First-principles data

formula	symmetry	theory	result
monoclinic Li<sub>2</sub>PbSSe<sub>3</sub>Si	Cm	r2SCAN + SOC	valence spin splitting 11 meV; valence spin splitting coefficient α 0.20 eV Å; conduction spin splitting 750 meV
ZnS	P3m1	r2SCAN + SOC	valence spin splitting 0.00 meV; conduction spin splitting 0.00 meV
hexagonal CeHP	P6<sub>3</sub>/mmc	r2SCAN + SOC	valence spin splitting 0.00 meV; valence spin splitting coefficient α 0.00 eV Å; conduction spin splitting 0.00 meV; conduction spin splitting coefficient α 0.00 eV Å
rhombohedral Br<sub>6</sub>CaGeTl<sub>2</sub>	R3	r2SCAN + SOC	valence spin splitting 0.00 meV; valence spin splitting coefficient α 0.06 eV Å; conduction spin splitting 14 meV; conduction spin splitting coefficient α 0.22 eV Å
triclinic C<sub>10</sub>H<sub>12</sub>N<sub>2</sub>O<sub>7</sub>	P1	r2SCAN + SOC	valence spin splitting 0.00 meV; conduction spin splitting 0.00 meV
BaPb3O4	P-62c	r2SCAN + SOC	valence spin splitting 0.00 meV; conduction spin splitting 0.00 meV
monoclinic C<sub>24</sub>H<sub>12</sub>Cl<sub>4</sub>O<sub>8</sub>S<sub>8</sub>	C2/m	r2SCAN + SOC	valence spin splitting 0.00 meV; valence spin splitting coefficient α 0.00 eV Å; conduction spin splitting 0.00 meV; conduction spin splitting coefficient α 0.00 eV Å
Cs2RbPaO4	P2/m	r2SCAN + SOC	valence spin splitting 0.00 meV; valence spin splitting coefficient α 0.00 eV Å; conduction spin splitting 0.00 meV; conduction spin splitting coefficient α 0.00 eV Å